Simulation summary

| formula | space group | method | remark | result |
|---|---|---|---|---|
| Mg3In2O6 | R3m | DFT-PBEsol | - | min. optical phonon freq. at Γ (imag. as negative) 57.57 cm-1; average ε$_{∞}$ 3.944; zero-frequency electronic refractive index (directional average) 1.986 |
| rhombohedral ordered Sc$_{0.25}$Ga$_{0.25}$Al$_{0.5}$N | R3m | DFT-HSE06 | - | calculated minimum vertical band gap 3.914 eV |
| orthorhombic W-Mo-Ru-Ag compound WMoRu$_{3}$Ag$_{3}$ | Amm2 | DFT-PBEsol | without LO-TO splitting | highest Γ-point phonon frequency 234 cm-1 |
| rhombohedral Al1 Ga4 N2 Sb3 | R3m | DFT-HSE06 | - | enthalpy of formation 0.2 eV/atom |